Ru9Ir7 in P3m1, trigonal by MS1 -> N(E) within ~0.4 eV of EF 0.883 states/eV per atom
Sc3Sb2Te in P6_3/mmc, hexagonal by mBEEF -> N(E) within ~0.4 eV of EF 0.409 states/eV per atom
MoN in P6_3/mmc, hexagonal, point defect Rh_{Mo} (site 1 of 2), 1 in 16 by OFR2 -> N(E) within ~0.4 eV of EF 0.428 states/eV per atom
pyrochlore Y2Ir2O7, point defect P_{O} (next to 2 Ir), 1 in 28 by hybrid DFT (HSE06) -> N(E) within ~0.4 eV of EF 0.195 states/eV per atom